DFT results

Within r2SCAN, the (10$\bar{1}$0) face of intermetallic Ba$_2$Sr$_3$InAl$_5$ (#187) (top layer 2 Ba, then 2 Al and, on the other side, top layer Sr$_2$InAl, then SrAl$_2$) is found to have an average surface energy of 0.68 J m⁻² and an azimuthally averaged mean surface stress (tensile > 0) of 0.5 N/m. Within HSE06, Al on Ge's site next to F on O's site in alpha-quartz GeO2 (P3121) (remark: Al_Ge–F_O(-2) is lower with its parts further apart) is found to have a metastable (2-/1-) charge transition level above the VBM of 5.22 eV and a metastable (2-/1-) charge transition level below the CBM of 0.24 eV. Within r2SCAN with HSE06 band edges, vanadium substituting for Cu in CuGa$_2$AsSe$_2$ (#119) (growth conditions giving the lowest defect formation energy) (remark: further charges may be stable) is found to have a formation energy (E$_F$ = E$_g$/2) of 1.12 eV. The (10$\bar{1}$2) face of silver zinc scandium fluoride (AgZnScF$_6$) (#163) (top layer 2 F, then 2 F and ZnSc, from the bulk band edges) was studied in HSE06, where its electron affinity χ equals 3.30 eV. P substituting for S in HP2-silicon disulfide (Wyck. 4e, frac. coords [0.41, 0.14, 0.58]) was studied in r2SCAN with HSE06 band edges, where its emission bandwidth at 300 K for hole capture by a center of charge -1 equals 0.39 eV. Within r2SCAN+rVV10 with HSE06 band edges, H in an interstitial position in Ag$_2$SnTe$_2$S (#36) (growth conditions giving the lowest defect formation energy) (remark: further charges may be stable) is found to have a formation energy at the VBM for charge state +1 of 1.07 eV, a formation energy at the VBM for charge state 0 of 1.54 eV and a formation energy at the VBM for charge state -1 of 1.91 eV. Within r2SCAN, a random solid solution of CuGa$_{0.375}$Al$_{0.625}$S$_2$ (#122) is found to have a mixing enthalpy of 0.7 meV/atom, an interaction parameter Ω of 0.011 eV per shared site, a crystallographic density D$_x$ of 3.84 g cm⁻³ and a V/V$_{Vegard}$ − 1 of 0.0 %. Within r2SCAN, a random solid solution of MnIr$_{0.25}$Pt$_{0.75}$ (#123) is found to have a formation energy per atom of -0.67 eV/atom. Cl$_\text{i}$ migration in diamond-cubic carbon (1+ charge state) was studied in r2SCAN, where its migration barrier in all three dimensions equals 0.71 eV. Within HSE06, W substituting for Ta in T-yttrium tantalate is found to have a (0/1+) charge transition level above the VBM of 4.00 eV, a (0/1+) charge transition level below the CBM of 2.06 eV, a (1-/0) charge transition level above the VBM of 4.68 eV and a (1-/0) charge transition level below the CBM of 1.38 eV. The (110) face of rock-salt sodium hydride (top layer a half-occupied layer of NaH, then NaH) was studied in r2SCAN, where its surface energy per unit area equals 0.41 J m⁻². Within r2SCAN with HSE06 band edges, Mn substituting for Ca in rock-salt calcium sulfide (#225) is found to have a (1+/2+) charge transition level above the VBM of 0.14 eV, a (1+/2+) charge transition level below the CBM of 3.27 eV, a (0/1+) charge transition level above the VBM of 0.59 eV and a (0/1+) charge transition level below the CBM of 2.82 eV. strontium copper platinum oxide (Sr$_3$CuPtO$_6$) (#15) was studied in r2SCAN, where its total magnetic moment per atom equals 0.00 μ_B/atom. O$_\text{i}$ migration in orthorhombic yttrium fluoride (neutral charge state) was studied in r2SCAN (remark: this method missed its lab check), where its migration energy for three-dimensional diffusion equals 0.74 eV. The (010) surface of Ba2MgHfSe5 (Cmc21) (ending in half a plane of Se over Mg) was studied in r2SCAN+rVV10, where its surface energy per unit area equals 0.64 J m⁻². Within HSE06, a Ca–Li defect pair (Ca$_\text{Ga}$–Li$_\text{Ga}$) in beta-gallium oxide (#12) (remark: the host may rearrange around Ca_Ga–Li_Ga(+1)) is found to have a pairing energy (> 0 is attractive) for Fermi level at the host's own trapped hole's level of 1.38 eV.